DFT results

Calculations on a 2D sheet of Bi2Te2Se (in-plane εxx = εyy = -0.75%) with LDA yield a mean distance to the nearest neighbour of 3.003 Å, a height between the outermost atoms of 7.217 Å, a shortest distance from Se to its first shell of neighbours of 3.038 Å and a longest distance from Se to its first shell of neighbours of 3.038 Å.
Calculations on GaFeO3 (space group R-3) with SevenNet-0 (machine-learned potential) yield a volume of 10.3 Å³/atom.